Calculated properties

CdPbTe$_2$ in No. 8 was studied in DFT-PBE (remark: doubtful: it includes the strain energy of another functional's geometry), where its formation energy from the elements equals -0.39 eV atom⁻¹.
Within rev-vdW-DF2, Pt$_2$SnTe$_6$ in No. 164 is found to have a formation energy from the elements of -0.30 eV atom⁻¹.
AlGa$_7$Sb$_8$ in No. 25 was studied in DFT (LDA), where its formation energy from the elements equals -0.15 eV atom⁻¹.
Within PET-OMAD-S (machine-learned potential), TiSiC$_2$ in No. 46 is found to have a formation energy from the elements of -0.06 eV atom⁻¹.